bare C54-TiSi2(001), surface Ti atom (bonded to 8 Si, and to C and Co of the adsorbate; level with the adsorbate-free surface's top heavy atom) beside reacted CoCp(CO)2 (split into C5H5Co (on Si and Ti), CO (on Ti) and CO (on Si and Ti)), coverage 0.64 per nm²; r2SCAN ΔSCF on r2SCAN+rVV10 geometries (remark: its lab check passed, but had no case like this; the thin slab distorts; the surface is metastable, as it has a lower form; other products may be lower); XPS chemical shift of Ti 2p3/2 from the substrate component: 0.27 eV; initial-state contribution to the substrate-referenced titanium 2p3/2 binding-energy shift: 0.45 eV; ΔBE_final(Ti 2p3/2) vs. substrate peak: -0.18 eV
β-Si3N4(0001) surface with 6.0 NH2 and 6.0 NH groups per nm², Ti atom (in C6H23HfN6Ti; bonded to 5 N) of the adsorbed product of the step Hf-N-H* + Ti(NMe2)4 → Hf-N-Ti(NMe2)3* + HNMe2 (earlier: HfCl4 binds at N-H and loses Cl as HCl, then NH3 replaces the grafted group's Cl with NH2, releasing HCl (three times)), adsorbed at a surface density of 0.67 × 10¹⁴ per cm²; HSE06 ΔSCF on r2SCAN+rVV10 geometries (remark: not checked against measurements; the product may have lower forms; less sure for a transition metal in a compound); core-level Ti 2p3/2 binding-energy shift (relative to Ti bonded to 4 N in gaseous Ti(NMe2)4): -1.51 eV
chlorinated rutile TiO2(110), with 2.6 terminal Cl and 2.6 bridging Cl per nm², surface Ti atom (bonded to 4 O and 2 Cl; 2.6 Å below the surface's top heavy atom); HSE06 ΔSCF on r2SCAN+rVV10 geometries (remark: its lab check passed, but had no case like this; the substrate's Ti line converged slowly; less sure, as electrons probably drifted into a level that the hole pulls down; less sure for a transition metal in a compound); XPS chemical shift of Ti 2p3/2 from the substrate component: -0.22 eV
TiN(111) with a complete O monolayer at the would-be N positions and 1/3 ML of H bound to O, surface Ti atom (bonded to 2 O and 3 N, and to O of the adsorbate; 1.1 Å below the adsorbate-free surface's top heavy atom; one of 3 alike) beside reacted OH (split into O (on Ti) and H2O (with OH from the slab, with no bond to the surface)), adsorbed at a surface density of 1.08 × 10¹⁴ per cm²; PBEsol ΔSCF on r2SCAN+rVV10 geometries (remark: its lab check passed, but had no case like this; an idealized termination; other products may be lower); XPS chemical shift of Ti 2p3/2 from the substrate component: 0.55 eV
adsorbate-free Rh(111), Ti atom (bonded to 4 F, and to Rh of the surface) of intact adsorbed TiF4, adsorbed at a surface density of 1.01 × 10¹⁴ per cm²; r2SCAN ΔSCF on r2SCAN+rVV10 geometries (remark: not checked against measurements; less sure for a transition metal in a compound); titanium 2p3/2 core-electron binding energy shift (ΔCEBE) from Ti bonded to 4 F in gaseous TiF4, after addition of the work function of the surface without adsorbate: -6.21 eV; initial-state (IS) shift of the Ti 2p3/2 core-electron binding energy from that of Ti attached to 4 F in gaseous TiF4, corrected by adding the adsorbate-free surface's work function: -1.37 eV; relaxation contribution to the Ti 2p3/2 chemical shift relative to Ti bonded to 4 F in the free TiF4 molecule, after addition of the adsorbate-free substrate's work function: -4.84 eV
(0001)-oriented α-Al2O3 with its surface hydroxylated to 15.3 bridging OH per nm², Ti atom (bonded to 4 Br, and to 3 O of the surface) of intact adsorbed TiBr4, adsorbed at a surface density of 0.73 × 10¹⁴ per cm²; HSE06 ΔSCF on r2SCAN+rVV10 geometries (remark: not checked against measurements; less sure, as electrons probably drifted into a level that the hole pulls down; less sure for a transition metal in a compound); Ti 2p3/2 core-level shift with respect to Ti bound to 4 Br atoms in gaseous TiBr4: -2.19 eV
bare RuAl(110), Ti atom (bonded to 4 N, and to Al of the surface) of intact adsorbed Ti(NMe2)4, coverage 1.00 per nm²; PBEsol ΔSCF on r2SCAN+rVV10 geometries (remark: not checked against measurements; less sure for a transition metal in a compound); core-level Ti 2p3/2 binding-energy shift (relative to Ti bonded to 4 N in gaseous Ti(NMe2)4, after adding the adsorbate-free surface's work function): -0.52 eV
Ir(111), with a quarter layer of O in fcc hollows (2×2), Ti atom (bonded to 4 N, and to O of the surface) of intact adsorbed Ti(NMe2)4, coverage 0.98 per nm²; r2SCAN ΔSCF on r2SCAN+rVV10 geometries (remark: not checked against measurements; partly dissociated, with a bond stretched by over 18%; less sure for a transition metal in a compound); core-level Ti 2p3/2 binding-energy shift (relative to Ti bonded to 4 N in gaseous Ti(NMe2)4, after adding the adsorbate-free surface's work function): 0.43 eV; initial-state part of the Ti 2p3/2 shift (relative to Ti bonded to 4 N in gaseous Ti(NMe2)4, after adding the adsorbate-free surface's work function): 2.95 eV; final-state (screening) part of the Ti 2p3/2 shift (relative to Ti bonded to 4 N in gaseous Ti(NMe2)4, after adding the adsorbate-free surface's work function): -2.52 eV